the Er-Au compound ErAu₃ [Pmmn, No. 59] was studied in r²SCAN, where its lightness in the CIE L*a*b* color space equals 82, its CIELAB a* equals 0.00, its yellowness (b*) equals 12 and its CIELAB chroma C* equals 12.
Within r²SCAN, scandium chromium arsenide (ScCrAs₂) [R-3m, No. 166] is found to have a lightness in the CIE L*a*b* color space of 73, a CIELAB a* of -1, a yellowness (b*) of 2 and a CIELAB chroma C* of 2.
the Hf-Rh-Al compound HfRhAl [P-62m, No. 189] was studied in r²SCAN, where its lightness in the CIE L*a*b* color space equals 77, its CIELAB a* equals -2, its yellowness (b*) equals -3 and its CIELAB chroma C* equals 3.
Within r²SCAN, the Ru-Rh-Al compound RuRh₅Al₆ [Immm, No. 71] is found to have a lightness in the CIE L*a*b* color space of 75, a CIELAB a* of 0.00, a yellowness (b*) of 3 and a CIELAB chroma C* of 3.
Rh3GaB [P63/mmc] was studied in r²SCAN, where its lightness in the CIE L*a*b* color space equals 81, its CIELAB a* equals -1, its yellowness (b*) equals 8 and its CIELAB chroma C* equals 8.
Within r2SCAN+rVV10, cesium thallium zirconium bromide (CsTl₂ZrBr₈) [P2/m, No. 10] is found to have a lightness in the CIE L*a*b* color space of 41, a CIELAB a* of 0.00, a yellowness (b*) of -10 and a CIELAB chroma C* of 10.
Within r²SCAN, lanthanum zirconium nitride (LaZr₃N₄) [P6₃/mmc, No. 194] is found to have a lightness in the CIE L*a*b* color space of 84, a CIELAB a* of -1, a yellowness (b*) of 65 and a CIELAB chroma C* of 65.
the Fe-Co compound Fe₅Co₃ [Pmmm, No. 47] was studied in r²SCAN, where its lightness in the CIE L*a*b* color space equals 77, its CIELAB a* equals 1, its yellowness (b*) equals 1 and its CIELAB chroma C* equals 1.
the Sr-Mg-Ag compound SrMgAg₄ [F-43m, No. 216] was studied in r²SCAN, where its lightness in the CIE L*a*b* color space equals 89, its CIELAB a* equals -5, its yellowness (b*) equals 16 and its CIELAB chroma C* equals 16.
titanium nitride (Ti₈N₅) [P-4m2, No. 115] was studied in r²SCAN, where its lightness in the CIE L*a*b* color space equals 78, its CIELAB a* equals 1, its yellowness (b*) equals 3 and its CIELAB chroma C* equals 3.
Within r²SCAN, the Ti-Rh-Zn compound TiRhZn₂ [Pmmn, No. 59] is found to have a lightness in the CIE L*a*b* color space of 78, a CIELAB a* of 1, a yellowness (b*) of 2 and a CIELAB chroma C* of 2.
scandium ruthenium arsenide (Sc₆RuAs₂) [P-62m, No. 189] was studied in r²SCAN, where its lightness in the CIE L*a*b* color space equals 67, its CIELAB a* equals 7, its yellowness (b*) equals -4 and its CIELAB chroma C* equals 8.
titanium palladium nitride (Ti₂PdN) [R3m, No. 160] was studied in r²SCAN, where its lightness in the CIE L*a*b* color space equals 77, its CIELAB a* equals 6, its yellowness (b*) equals 4 and its CIELAB chroma C* equals 7.
Within r²SCAN, the Li-Au-Ga compound Li₃AuGa₂ [I4₁/amd, No. 141] is found to have a lightness in the CIE L*a*b* color space of 86, a CIELAB a* of -6, a yellowness (b*) of 31 and a CIELAB chroma C* of 31.
the Ti-Ta-Nb compound Ti₂TaNb₈ [C2/m, No. 12] was studied in r²SCAN, where its lightness in the CIE L*a*b* color space equals 78, its CIELAB a* equals 3, its yellowness (b*) equals 1 and its CIELAB chroma C* equals 3.
Within r²SCAN, titanium niobium phosphide (Ti₂NbP) [Cmcm, No. 63] is found to have a lightness in the CIE L*a*b* color space of 78, a CIELAB a* of 0.00, a yellowness (b*) of 2 and a CIELAB chroma C* of 2.